DFT results

[HSE06+D3(BJ)] ordered LuI₀.₅Cl₀.₅Br₂ (P1): theoretical E_gap = 4.5 eV
[r²SCAN] ScSnTe (P4/nmm) (remark: without LO-TO splitting): highest Γ-point phonon frequency = 186 1/cm
[PBEsol] NbRuMo (P3m1): θD from elastic constants = 411.2 K
[LDA] ordered In₂S₂Te₀.₅Se₀.₅ (Imm2): theoretical minimum direct energy gap = 1.464 eV
[PBEsol] HfVF₆ (Fm3̄m): lowest zone-centre optic mode frequency (negative when imaginary) = 31.56 1/cm
[PBEsol] NaBeAs (P4/nmm): harmonic average of the effective mass of holes over crystal directions = 0.267 m_e, G_Hill = 32.41 GPa, Young's modulus (Voigt–Reuss–Hill average) = 79.41 GPa, energy relative to the P63/mmc phase = -7.67 meV per atom, ν_VRH = 0.225
[HSE06] Zn₄Si (Im3̄m): electronic density of states near the Fermi level (within about 0.2 eV) = 0.282 states/eV per atom
[HSE06] PtPd (P6₃/mmc): electronic density of states near the Fermi level (within about 0.2 eV) = 1.198 states/eV per atom, mean magnitude of the group velocity on the Fermi surface = 4.154 10⁵ m/s